MgHfCu2 (P4/mmm, no. 123)
functional: HSE06
remark: doubtful: it includes the strain energy of another functional's geometry
formation energy: -0.1 eV per atom

Al5N3P2 (R3m, no. 160)
functional: TM
remark: doubtful: it includes the strain energy of another functional's geometry
formation energy: -0.7 eV per atom

V3S3SeTe2 (Cm)
functional: PBEsol
remark: doubtful: it includes the strain energy of another functional's geometry
formation energy: -0.7 eV per atom

KAgCu2Br4 (I222, no. 23)
functional: PET-OMat-S (machine-learned potential)
formation energy: -0.8 eV per atom

Sc2PdGa3 (P3m1)
functional: PET-MAD-S 1.6 (machine-learned potential)
formation energy: -0.8 eV per atom

ordered InP0.5As0.25Sb0.25 (I-4, no. 82)
functional: PET-OMat-S (machine-learned potential)
formation energy: -0.2 eV per atom

Y3Si2 (R-3m)
functional: r2SCAN+rVV10
formation energy: -0.4 eV per atom

HfRhPtAu (Pmmm)
functional: r2SCAN+SOC
formation energy: -0.9 eV per atom

ordered Sn2.5Ge0.5C2 (I-4, no. 82)
functional: HSE06
formation energy: 0.8 eV per atom

SrCu2Te2 (I4/mmm, no. 139)
functional: PBEsol+D3
formation energy: -0.5 eV per atom

RbLaSnBr6 (P312, no. 149)
functional: r²SCAN
formation energy: -1.9 eV per atom

MgScGe2 (P4/mmm)
functional: MACE-MPA-0 (machine-learned potential)
formation energy: -0.4 eV per atom